Simulation summary

monoclinic Zr6Ru5Pd (space group C2/m, monoclinic) | HSE06 | N(E) within ~0.4 eV of EF 0.434 states/eV per atom
Ca2Bi2O7 (space group Imma), Mo substituting for Bi (site 2 of 2), 1 in 8 | r2SCAN (remark: doubtful) | substitution energy E_sub -4.75 eV
trigonal HfTaS2Se2 (space group P-3m1, trigonal), Te_Se, substituted fraction x = 1/8 | r²SCAN+D3(BJ) | N(E) within ~0.4 eV of EF 0.331 states/eV per atom
monoclinic Ba4Zn3CdO4S4 (space group Cm, monoclinic) | PBEsol | cell volume per atom 21.6 Å3/atom
triclinic Mg4SiGe3P2As6 (space group P1, triclinic) | r2SCAN (remark: doubtful) | average electron effective mass 0.68 m_e
Y2Ni6B (space group Fm-3m), (111) surface, 17.8 Å film | r²SCAN+rVV10 (remark: doubtful: the average over energy may be far from the value at the Fermi level itself, and can even change the other way) | N(E) within ~0.2 eV of EF 0.510 states/eV per atom
SrYZn2Ga2 (space group P-3m1), (11-20) surface, 6.7 Å film | r²SCAN+SOC | calculated band gap Eg 0.00 eV
monoclinic Ge6S3SeTe2 (space group Pm, monoclinic), neutral V_S (site 3 of 3), calculated in a cell of 24 atoms | PBEsol | mean outward relaxation of the nearest neighbours around the defect -0.138 angstrom | max. displacement of host atoms 0.609 angstrom
orthorhombic Hf4TiC2N3 (space group Immm, orthorhombic), (001) face, 7.9 Å thick | PBEsol | N(E) within ~0.2 eV of EF 0.390 states/eV per atom
monoclinic Rb2In2As2O (space group C2/m, monoclinic) | MACE-MPA-0 (machine-learned potential) | Debye temperature from elastic constants 183.3 K
orthorhombic Lu2TlF7 (space group Cmmm, orthorhombic), (100) face, 6.9 Å thick | HISS | ionization potential (IP) 9.30 eV
monoclinic Sr2ZrSnO6 (space group P21/c, monoclinic) | PBEsol | average electron effective mass 0.57 m_e